a Si dangling bond (backed by three Si) near the interface of SiO2 on Si(001) (model 3) (0.8 Å into the Si from interface 2, total charge -1, reaction: Si-H + H in a bond of the channel → bare Si + H2) was studied in DFT (r2SCAN) (remark: one path at one site in one model; the bonds that change differ from those named; the reactants have a lower arrangement; the same calculation in HSE06 missed its lab check), where its energy of the initial state relative to the neutral dangling bond alone, H2 in the gas and an electron at the conduction edge of Si equals 0.20 eV.